{"formula": "baddeleyite-type hafnia", "case": "Lu substituting for Hf next to Ta substituting for Hf, charge -1, spin 1/2, about C1 symmetry, nucleus: O with 1 Ta at 2.03 Å and 2 Hf at 2.07 to 2.12 Å, 2.03 Å from the atom with the most spin", "xc": "HSE06", "principal ¹⁷O hyperfine value (smallest in size) [MHz]": -2.56, "principal ¹⁷O hyperfine value (middle in size) [MHz]": 6.37, "principal ¹⁷O hyperfine value (largest in size) [MHz]": 8.41, "core-polarization part of the isotropic ¹⁷O hyperfine coupling [MHz]": 0.70}